{"compound": "LaNO4", "space_group": "I4_1/amd, #141", "method": "DFT-PBE", "volume [Å³/atom]": 12.6}
{"compound": "SrCu2O3", "space_group": "Cmmm, #65", "method": "SevenNet-0 (machine-learned potential)", "volume [Å³/atom]": 13.6}
{"compound": "IrPd2Ni3Si3", "space_group": "Amm2", "method": "PET-OMat-S (machine-learned potential)", "volume [Å³/atom]": 12.7}
{"compound": "Al6P4SbAs", "space_group": "Cm, #8", "method": "PET-OMat-S (machine-learned potential)", "volume [Å³/atom]": 22.6}